Simulation summary

| Crystal | Method | Remark | Reaction energy E_rxn, non-interacting separate adsorbates [eV] |
|---|---|---|---|
| the reaction CCHCHCHCC* → CCCHCHCC* + H* on Mo(321) | r²SCAN+rVV10//rev-vdW-DF2 | not checked against measurements | -0.28 |